Calculated properties

Calculations on gaseous Bi(SH)3 (name: tris(sulfanyl)bismuth) with binary-encounter-Bethe (BEB) theory on G0W0 levels//ωB97X-D3(BJ) (remark: not checked against measurements) yield an electron-impact ionization rate coefficient (Maxwellian electrons, kT = 2 eV) of 9.2e-16 m³/s, an electron-impact ionization rate coefficient (Maxwellian electrons, kT = 3 eV) of 6.5e-15 m³/s, an electron-impact ionization rate coefficient (Maxwellian electrons, kT = 5 eV) of 3.6e-14 m³/s and an electron-impact ionization rate coefficient (Maxwellian electrons, kT = 10 eV) of 1.6e-13 m³/s.

Calculations on a C atom (in C11H25HfN3; bonded to 3 H and N; C-N 1.45 Å; one of 5 alike) of reacted HfCp(NMe2)3 (turned into C11H25HfN3 (with H2 from the slab, on O)) on (010)-oriented β-Ga2O3 with a hydroxylated surface (terminal OH: 5.8 × 10¹⁴ cm⁻², bridging OH: 5.8 × 10¹⁴ cm⁻²) (coverage 0.73 per nm²) with PBEsol ΔSCF on r2SCAN+rVV10 geometries (remark: its lab check passed, but had no case like this; other products may be lower) yield a core-level C 1s binding energy (from the vacuum level of the adsorbate-free surface, calibrated to one measured line) of 290.88 eV.

With PBEsol, we obtain for Sn_4 on Si(111) terminated with 1 ML CH3, counted as one CH3 per top Si atom (unreacted with the surface) (remark: the same calculation in r2SCAN+rVV10 missed its lab check) an energy of the heaped or upright form less the flat-lying form of 0.08 eV.

Calculations on a Ga atom (with a share of the trapped electrons; neighbours O at 1.88 and 2.14 Å; H at 1.61 Å; nearest metal Zn at 2.46 Å; 1.19 Å from the defect) at an O vacancy with one H 2.2 Å away (charge -1; as H on metal; the missing O was bonded to 2 Ga and 1 Zn; the metals nearest to the vacant site are Ga at 1.2 Å, Zn at 1.9 Å, Ga at 2.4 Å, Ga at 2.7 Å and Zn at 3.1 Å) in Ga-Zn-O in the amorphous phase (Ga:Zn at. ratio 2:1) with LAK on r2SCAN geometries (remark: such values missed their lab check; a learned potential made the glass; metals trap two of the electrons; the sign means little, as η is near 1) yield a quadrupole coupling C_Q of ⁷¹Ga of -43.3 MHz and a field-gradient asymmetry η of 0.87.

Calculations on the recoil ejection of NH3 from the surface of initially bare β-Si3N4(10-10), then modified (added HF: 6.8 per nm²) (kick along the outward normal to the group NH3 as a whole, which has no covalent bonds to the surface and whose N lies 0.69 Å below the highest atom, 1.32 nm² cell at 0 K, one trajectory after a recoil of 0.4899 eV) with r2SCAN molecular dynamics (remark: may be off, as the trajectory didn't conserve energy well) yield a rise of the NH3 (at 22.3 fs) of 0.51 Å and a rise of the NH3 (at 47.8 fs) of 1.03 Å.

With PBEsol on HSE06 geometries, we obtain for the vacancy–scandium complex (V_O–Sc_Zr) in monoclinic ZrO2 [#14] (charge 0, spin 1/2, on the O site with 3 Zr at a mean 2.09 Å, about C1 symmetry, nucleus: O with 4 Zr at 2.11 to 2.28 Å, 4.97 Å from the atom with the most spin) an isotropic ¹⁷O hyperfine coupling a of -5.93 MHz, an axial ¹⁷O hyperfine coupling b (A∥ = a + 2b) of -1.25 MHz and a net spin on the atom (in its Voronoi cell) of 0.010 electrons.

Calculations on an In atom (bonded to 5 O at 2.20 to 2.46 Å and 1 Al at 2.89 Å; 1.8 Å from the defect's centre; 1.0 Å into the amorphous In3GaZn2O8 from the interface) at an O vacancy (charge 0; 0.6 Å into the amorphous In3GaZn2O8 from the interface) in a stack of amorphous Al2O3 on amorphous In3GaZn2O8 with HSE06 (remark: one small model of the interface) yield an intrinsic-atomic-orbital (IAO) charge of In (ground state) of 0.81 e.

With r2SCAN+rVV10, we obtain for the band of the symmetric C-H stretch of CH3 bonded to Si (3 modes per cell) at the reacting site after the step O-H* + SiMe3(NMe2) → O-SiMe3* + HNMe2 on hydroxylated h-La2O3(0001) (10.0 OH nm⁻²) (1.2 nm² cell) (remark: not checked against measurements; one of several forms of this termination; the product may have lower forms) an infrared intensity (per cell, field normal to the surface) of 1.9 km/mol.

With r2SCAN+rVV10 on rev-vdW-DF2 geometries, we obtain for an ordered monolayer of the alcohol C4H10O (R-OH → RO* + H*, R = butyl, H* on a surface anion) on pristine (10-10) face of GaN (4.06 molecules per nm², 2 per cell) (remark: not checked against measurements) a reaction energy per molecule (from the uncoated surface and the gas, negative if favourable) of -2.90 eV.

With PBEsol on r2SCAN geometries, we obtain for the recoil ejection of MoBr from the surface of clean Mo(110) surface after addition of 7.2 Br/nm² (kick along the outward normal to the group MoBr as a whole with ligands that it shared with its neighbours, which has 10 Mo-Mo, 1 Mo-Br and 2 Br-Mo bonds to the surface and whose Mo lies 2.07 Å below the highest atom, 0.84 nm² cell at 0 K) (remark: the same calculation in r2SCAN missed its lab check on differences between elements' cohesive energies) a frozen-atom removal energy (to take neutral MoBr far away with every atom frozen) of 9.85 eV.

With HISS, we obtain for the hydrogen–carbon complex (H_i–C_O) in α-Al2O3 [#167] (net spin 1 μB at charge +2 and 0 μB at charge +1, in a metastable form at charge +2) (remark: one charge is never the lowest (negative U); such values missed their lab check) a relaxation energy (charge +2, from the geometry of charge +1) of 1.86 eV, a Huang Rhys factor (charge +2, from the geometry of charge +1) of 27, an effective phonon energy (charge +2, along the +2/+1 configuration coordinate) of 64 meV, a relaxation energy (charge +1, from the geometry of charge +2) of 2.14 eV, a Huang Rhys factor (charge +1, from the geometry of charge +2) of 29 and an effective phonon energy (charge +1, along the +2/+1 configuration coordinate) of 69 meV.

With rev-vdW-DF2//r2SCAN+rVV10, we obtain for the etch step F(g) → F (on its neighbour Si), with the surface's C-Si parted (the first reaction of F• near the C-Si back bond of (*Si)3CF) on F-saturated 4H-SiC(000-1), where each top C atom holds one F (0.98 nm² cell) (remark: r2SCAN+rVV10 missed its lab check on barriers; another bond may react more easily; on the hexagonally stacked one of this polytype's two terraces; semilocal DFT tends to lower or remove radicals' barriers) an activation barrier (from the adsorbed state) of 0.03 eV, a transition-state energy (relative to the separated reactants) of -0.24 eV and a reverse barrier of 2.26 eV.

Calculations on a Si atom (bonded to 3 O and C) of intact adsorbed Si(nPr)(OMe)3 on Ru(0001), with a quarter layer of O in hcp hollows (2×2) (coverage 0.57 per nm²) with r2SCAN ΔSCF on r2SCAN+rVV10 geometries (remark: its lab check passed, but had no case like this) yield a core-level Si 2p3/2 binding energy (from the Fermi level, calibrated to one measured line) of 102.25 eV.

Calculations on the band of the antisymmetric deformation of CH3 bonded to N (8 modes per cell) at the reacting site after the step O-SiMe3* + ZrCp(NMe2)3 → O-Zr(C5H5)(NMe2)2* + SiMe3(NMe2) (earlier: SiMe3(NMe2) binds at O-H and loses NMe2 as HNMe2) on hydroxylated (101) face of α-cristobalite SiO2 with 4.9 OH nm⁻² present as single silanols (1.6 nm² cell) with r2SCAN+rVV10 (remark: such values missed their lab check in r2SCAN+rVV10; the product may have lower forms) yield a harmonic wavenumber of the band's lowest mode of 1433 cm-1 and a harmonic wavenumber of the band's highest mode of 1519 cm-1.

With r2SCAN ΔSCF on r2SCAN+rVV10 geometries, we obtain for a Ga atom (bonded to 3 C, and to 3 Co of the surface) of intact adsorbed GaMe3 on clean Co(0001) surface (coverage 1.19 per nm²) (remark: its lab check passed, but had no case like this; its calibration, in a metal, may not carry over; at best metastable, as a reacted form is lower) a core-level Ga 2p3/2 binding energy (from the Fermi level, calibrated to one measured line) of 1115.70 eV.

Calculations on a free-standing (101) film of 3 cation layers cut from tetragonal (P42/nmc) HfO2 (indexed on a 3.6 × 3.6 × 5.2 Å cell, with 4 × (O replaced by 2 F) on each face per 45 Å² cell) with PBEsol on r2SCAN+rVV10 geometries (remark: not checked against measurements; the bare film is only metastable; it may have no barrier to the lower form; only metastable) yield an energy change from the bare film (per O replaced by 2 F, taking up HF and giving off H2O, negative if favorable) of -1.259 eV.

With rev-vdW-DF2, we obtain for the reaction Cu(hfac)(cod)* → Cu(cod)* + hfac* on Al-terminated θ-CuAl2(001) precovered with 1.6 hfac per nm² (1.83 nm² cell, cod: 1,5-cyclooctadiene, hfac: hexafluoroacetylacetonate) (remark: this method missed its lab check on clean surfaces' barriers; the barrier may be far too high, as the path may not begin at the reactant's lowest pose; the surface itself rearranges; the layer rearranges into a higher form than its reference, and a lower one may exist) an energy of the transition state relative to the gas-phase reactant of -1.48 eV.

With r2SCAN, we obtain for an O atom (bonded to 2 In and 1 Ga; 2.96 Å from the defect) at interstitial H (charge -1; as a hydroxyl; nearest metals Zn at 2.5 Å, Zn at 2.6 Å, Zn at 2.6 Å, Zn at 2.6 Å and In at 2.7 Å) in amorphous In-Ga-Zn-O (In:Ga:Zn = 1:1:2) (remark: such values missed their lab check; a learned potential made the glass; it may ionize in a larger cell; metals trap two of the electrons, and in HSE06 such forms are almost never as stable as charge +1; includes a lasting rearrangement of the glass) a quadrupole coupling C_Q of ¹⁷O of 4.86 MHz and a field-gradient asymmetry η of 0.75.

With transition-state theory on r2SCAN+rVV10 with RPBE's prefactor, we obtain for a single Ta adatom on Ni(100) (remark: this method missed its lab check on barriers) a rate per path of hopping in the easiest direction (25 °C) of 4.4e-06 s⁻¹, a rate per path of hopping in the easiest direction (100 °C) of 0.016 s⁻¹, a rate per path of hopping in the easiest direction (250 °C) of 180 s⁻¹ and a rate per path of hopping in the easiest direction (400 °C) of 33000 s⁻¹.

With HSE06, we obtain for the aluminum–aluminum complex (Al_Si–Al_Si) in hafnon (HfSiO4) (charge -1, spin 1/2, about Cs symmetry, nucleus: Al with 4 O at 1.72 to 1.73 Å, part of the defect, 3.29 Å from the atom with the most spin) (remark: this charge is never the stable one) a quadrupole coupling eQVzz/h of ²⁷Al of -9.71 MHz, a field-gradient asymmetry η of 0.12, a net spin on the atom (in its Voronoi cell) of -0.001 electrons and a net p spin on the atom (in its PAW sphere) of -0.001 electrons.

Calculations on an O atom (neighbours Ga at 1.87 Å (which has 4 O), Zn at 1.95 Å (4 O), Zn at 2.01 Å (5 O), Zn at 2.43 Å (5 O)) in a-InGaZnO4 (cooling rate 270 K/ps) (defect-free, quenched sample 6, 1 eV broadening, energy scale calibrated to ZnO's measured peak) with r2SCAN with half a core hole (remark: not checked against measurements; a learned potential made the glass) yield a peak cross-section of the O K-edge absorption (the only peak) of 1.49 Mb.

With r2SCAN molecular dynamics, we obtain for the recoil ejection of AlF from the surface of initially bare Al(110), then modified (added F: 6.7 per nm²) (kick along the outward normal to the group AlF as a whole with ligands that it shared with its neighbours, which has 7 Al-Al and 1 F-Al bonds to the surface and whose Al lies 3.85 Å below the highest atom, 0.90 nm² cell at 0 K) (remark: not checked against measurements) an outward kinetic energy left to the AlF once it has escaped (estimated after a recoil of 4.446 eV) of 0.09 eV, an outward kinetic energy left to the AlF once it has escaped (estimated after a recoil of 4.627 eV) of 0.14 eV, an outward kinetic energy left to the AlF once it has escaped (estimated after a recoil of 5.121 eV) of 0.26 eV, an outward kinetic energy left to the AlF once it has escaped (estimated after a recoil of 5.684 eV) of 0.50 eV and an outward kinetic energy left to the AlF once it has escaped (estimated after a recoil of 6.139 eV) of 0.82 eV.

With ωB97M-V/C-PCM//B3LYP-D4, we obtain for the aqueous cleavage of the Si-N bond of Si(OH)F2-NHSiH3 (a cluster model of silicon nitride) by H3PO4 with H3O⁺ (3 further explicit waters, etchant at 1 mol/L, its parts already together, associative path) (remark: this method missed its lab check) a Gibbs energy of the reactant complex relative to the separated reactants (25 °C) of 39.8 kJ/mol, a Gibbs energy of the first transition state relative to the separated reactants (Si-O forms, 25 °C) of 63.0 kJ/mol, a Gibbs energy of the first intermediate relative to the separated reactants (adduct, 25 °C) of 49.6 kJ/mol, a Gibbs energy of the second transition state relative to the separated reactants (H transfer, 25 °C) of 65.4 kJ/mol, a Gibbs energy of the second intermediate relative to the separated reactants (adduct, 25 °C) of 10.8 kJ/mol and a Gibbs energy of the product complex relative to the separated reactants (25 °C) of -37.7 kJ/mol.

With ωB97M-V//ωB97X-D3(BJ), we obtain for the gas-phase dissociation SnCl3(hfac)⁺ → SnCl2(hfac) + Cl⁺ (hfac: hexafluoroacetylacetonato) (remark: not checked against measurements) a dissociation energy at 0 K of 6.50 eV.

Calculations on the gas-phase dissociative electron attachment e⁻ + As(NEtMe)2(OH) → As(NEtMe)2 + OH⁻ with B2GP-PLYP-D3(BJ)//ωB97X-D3(BJ) (remark: not checked against measurements) yield a thermochemical threshold energy at 0 K of 1.90 eV.

With LAK on r2SCAN geometries, we obtain for an O atom (bonded to 2 In and 1 Zn; 3.87 Å from the defect) at interstitial H (charge -1; as H on metal; nearest metals Zn at 1.8 Å, In at 1.9 Å, Ga at 2.6 Å, Ga at 3.0 Å and In at 3.0 Å) in amorphous In-Ga-Zn-O (In:Ga:Zn = 3:2:1) (remark: such values missed their lab check; a learned potential made the glass; usually not the lowest form at this charge; the sign means little, as η is near 1) a quadrupole coupling C_Q of ¹⁷O of 3.61 MHz.

Calculations on chromium replacing zinc (Cr_Zn) in zinc oxide (ZnO) (charge +1, 3 unpaired electrons, no free-carrier scattering, averaged over directions) with r2SCAN + T-matrix and Boltzmann transport (remark: this method missed its lab check on dopants that give free carriers; the defect's scattering is probably a little low; leaves out scattering by the defect's spin or reorientation) yield a threshold defect concentration (lowering the lattice thermal conductivity at 300 K by 10%) of 2.2e+19 cm⁻³ and a threshold defect concentration (lowering the lattice thermal conductivity at 300 K by 50%) of 3.2e+20 cm⁻³.

Calculations on an O atom (bonded to 1 In and 3 Zn; 2.13 Å from the defect) at an O vacancy with one H 4.0 Å away (charge -1; as H on metal; the missing O was bonded to 4 Zn; the metals nearest to the vacant site are In at 1.9 Å, Zn at 2.0 Å, Zn at 2.0 Å, Zn at 2.0 Å and In at 3.2 Å) in In-Zn-O in the amorphous phase (In:Zn at. ratio 1:5) with HSE06 on r2SCAN geometries (remark: such values missed their lab check; a learned potential made the glass; it may ionize in a larger cell; metals trap two of the electrons, and in HSE06 such forms are almost never as stable as charge +1) yield a quadrupole coupling C_Q of ¹⁷O of 2.07 MHz.

With self-consistent HSE06 on r2SCAN+rVV10 geometries, we obtain for a shorted capacitor of polar (Pca21) Hf0.5Zr0.5O2 (001) between LaO-ended LaNiO3(001) electrodes (8 cation planes thick, ordered alloy, cubic perovskite LaNiO3 strained to fit the film, abrupt single-domain model, polarization counted from cubic fluorite) (remark: the same calculation in HSE06 missed its lab check; the electrode is strained by up to 6.2%; an electrode reconstructed; a hybrid is unreliable in the metal) an electron barrier (interface that the polarization points away from) of 3.28 eV, an electron barrier (interface that the polarization points toward) of 2.51 eV, a hole barrier (interface that the polarization points away from) of 2.45 eV and a hole barrier (interface that the polarization points toward) of 3.22 eV.

Calculations on Al(C2H5)3* on Al-terminated Al3Ti(110) precovered by CH3* at 7.1 nm⁻² (1.4 nm² cell) with rev-vdW-DF2 (remark: it may split as it lands; the layer has a lower arrangement that the search missed; the search may have missed a lower arrangement of the layer; the layer is metastable) yield a Al-C bond length within the adsorbate of 1.98 Å and a C-C bond length within the adsorbate of 1.54 Å.

Calculations on the MoCl4 + PH3 → Mo(PH2)Cl3 + HCl TS (protolysis, gas phase) (triplet path) with ωB97X-D3(BJ) yield a magnitude of the imaginary frequency of 1008 cm-1, a total Hirshfeld charge on the first reactant's atoms of -0.17 e and a net spin population on the first reactant's atoms of 1.96.

With PBEsol ΔSCF on r2SCAN+rVV10 geometries, we obtain for a surface Ta atom (bonded to 5 N and H, and to C of the adsorbate; 0.6 Å below the adsorbate-free surface's top heavy atom) beside intact adsorbed GaEt3 on bare cubic TaN(100), distorted (coverage 0.65 per nm²) (remark: its lab check passed, but had no case like this; the thin slab distorts; the surface is metastable, as it has a lower form; the slab is probably too thin, so it may be 0.4 eV off) a core-level Ta 4f7/2 binding-energy shift (relative to the substrate's own line) of -0.12 eV.